Computed values

formula & symmetry & case & functional & remark & result \\
\hline
LiCaAs & Pnma & (001) surface, 11.8 Å film & HSE06 & - & calculated direct band gap 1.256 eV \\
SrLaIr$_4$Ge$_4$ & P4/mmm & neutral Ge monovacancy (site 1 of 2), supercell size: 30 atoms & HSE06 & - & average DOS within approximately ±0.4 eV of the Fermi level 0.302 states/eV per atom \\
W$_2$Al & P$\bar{3}$m1 & (11$\bar{2}$0) slab, 13.3 Å thick film & MS-PBEl & - & WF 4.81 eV \\
YFePdSi2 & I-4m2 & (100) surface, 9.9 Å film & HSE06 & - & magnetization M 0.55 μB/atom \\
LiNi$_2$Si & Fm$\bar{3}$m & (110) slab, 3.9 Å thick film & r2SCAN+rVV10 & - & specific surface energy 1.41 J/m^2 \\
MgNi$_2$In & - & (10$\bar{1}$0)-oriented slab, thickness ≈ 11 Å, indices referred to the ordered cell, Tl substituted for the outermost In & HSE06 & - & average DOS within approximately ±0.2 eV of the Fermi level 0.454 states/eV per atom \\
Sn$_2$SiSeS$_3$ & Cm & - & PBEsol & doubtful: the cell and its end members may not have kept one structure & energy of mixing ΔE$_{mix}$ (reference states: Sn$_2$SiSe$_4$ and Sn$_2$SiS$_4$, both in space group Cm) -9.121 meV/atom \\
HgTl2F2 & I4/mmm & neutral Tl interstitial, 25-atom cell, from the pure elements & r2SCAN+SOC & - & formation enthalpy 1.25 eV \\
Hf$_2$TiSe$_3$Te$_3$ & P3m1 & neutral Te monovacancy (site 3 of 3), supercell size: 36 atoms & r2SCAN+D3(BJ) & - & average DOS within approximately ±0.4 eV of the Fermi level 0.355 states/eV per atom \\
V$_2$W$_2$S$_5$Se$_3$ & No. 156 & antimony incorporated on the tungsten sublattice ($\mathrm{Sb_{W}}$) (site 2 of 2), 1-in-6 replacement & PBEsol+DMFT & - & maximum long-time d-shell magnetic moment in the paramagnetic phase 0.631 μ_B; largest instantaneous d-shell magnetic moment 1.874 μ_B \\
YCuZn & P$\bar{6}$2m & (10$\bar{1}$0) slab, 18.3 Å thick film & HSE06 & doubtful: it includes the strain energy of another functional's geometry & specific surface energy 1.52 J/m^2 \\
ordered SrCuSc$_{0.75}$Al$_{0.25}$N & I4mm & - & SOGGA11 & - & average DOS within approximately ±0.4 eV of the Fermi level 0.298 states/eV per atom \\
Co$_2$Sb$_3$ & R$\bar{3}$c & (11$\bar{2}$0) slab, 9.6 Å thick film & HISS & - & WF 5.05 eV \\
Ba$_2$ZrSnO$_6$ & Fm$\bar{3}$m & neutral Li in an interstitial position, 40-atom supercell, elemental reference states & r2SCAN & - & formation enthalpy 3.03 eV \\
LuBiO$_3$ & Pnma & (100) slab, 9.1 Å thick film & r2SCAN & - & valence band maximum below the vacuum level 5.68 eV \\
Nb2CSb & R-3m & (11-20) surface, 6.5 Å film & BLYP & doubtful: it includes the strain energy of another functional's geometry & specific surface energy 1.30 J/m^2 \\